Simulation summary

Mo(PF3)5* dissociation to Mo(PF3)4* + PF3* on Si-terminated MoSi2(112) (tetragonal phase) was studied in RPBE//rev-vdW-DF2, where its activation energy (E_a) relative to the adsorbed reactant state equals 1.07 eV.

Within RPBE//rev-vdW-DF2, the reaction N(CH3)2* → CH3NCH2* + H* on Ru/Si-terminated CsCl-type RuSi(110) is found to have an activation energy (E_a) relative to the adsorbed reactant state of 0.89 eV.